At the r2SCAN ΔSCF on r2SCAN+rVV10 geometries level, an S atom (bonded to H and C, and to Ti of the surface) of intact adsorbed MeSH on clean TiN(100) (coverage 0.86 per nm²) (remark: not checked against measurements) shows a core-level S 2p3/2 binding-energy shift (relative to S bonded to H and C in gaseous MeSH, after adding the adsorbate-free surface's work function) of -2.36 eV, an initial-state part of the S 2p3/2 shift (relative to S bonded to H and C in gaseous MeSH, after adding the adsorbate-free surface's work function) of 0.97 eV and a final-state (screening) part of the S 2p3/2 shift (relative to S bonded to H and C in gaseous MeSH, after adding the adsorbate-free surface's work function) of -3.33 eV.